Simulation summary

Calculations on a Mn-for-Ga substitution in wurtzite gallium mononitride in P6₃mc (charge 0, spin 2, about C3v symmetry, nucleus: Ga with 4 N at 1.94 to 1.95 Å, 4.5 Å from the atom with the most spin, mean of 3 alike) with HSE06 hybrid DFT yield a ⁶⁹Ga quadrupolar coupling constant CQ of 1.78 MHz, an EFG asymmetry parameter η of 0.00 and a ∫(ρ↑ − ρ↓) dV over the atom's Voronoi cell of 0.000 electrons.
With r2SCAN on HSE06 geometries, we obtain for a Cr-for-Ga substitution in monoclinic gallium sesquioxide (charge +1, spin 1, on the Ga site with 6 O at a mean 2.00 Å, about Cs symmetry, nucleus: Ga with 4 O at 1.83 to 1.86 Å, 3.33 Å from the atom with the most spin, mean of 2 alike) a ⁶⁹Ga quadrupolar coupling constant CQ of 16.6 MHz and a ∫(ρ↑ − ρ↓) dV over the atom's Voronoi cell of 0.005 electrons.